According to G0W0@ωB97X-D3(BJ)//ωB97X-D3(BJ), gaseous ZnCl2(thf) (name: dichloro(tetrahydrofuran)zinc) (remark: not checked against measurements) has an EB of occupied level 14 (numbered from the HOMO, degenerate levels grouped) of 17.6 eV, an EB of occupied level 15 (numbered from the HOMO, degenerate levels grouped) of 17.9 eV, an EB of occupied level 16 (numbered from the HOMO, degenerate levels grouped) of 18.5 eV, an EB of occupied level 17 (numbered from the HOMO, degenerate levels grouped) of 20.6 eV, an EB of occupied level 18 (numbered from the HOMO, degenerate levels grouped) of 21.2 eV and an EB of occupied level 19 (numbered from the HOMO, degenerate levels grouped) of 24.0 eV.
According to G0W0@ωB97X-D3(BJ)//ωB97X-D3(BJ), gaseous In(dmp) (name: (3-dimethylaminopropyl)indium) (remark: not checked against measurements) has an EB of occupied level 14 (numbered from the HOMO, degenerate levels grouped) of 20.2 eV, an EB of occupied level 15 (numbered from the HOMO, degenerate levels grouped) of 21.9 eV, an EB of occupied level 16 (numbered from the HOMO, degenerate levels grouped) of 22.8 eV, an EB of occupied level 17 (numbered from the HOMO, degenerate levels grouped) of 22.8 eV, an EB of occupied level 18 (numbered from the HOMO, degenerate levels grouped) of 23.5 eV and an EB of occupied level 19 (numbered from the HOMO, degenerate levels grouped) of 24.5 eV.